Computed values

[SevenNet-0+D3(BJ) (machine-learned potential)] Ca4O3F2 [C2/m, No. 12]: bulk elastic modulus = 73 GPa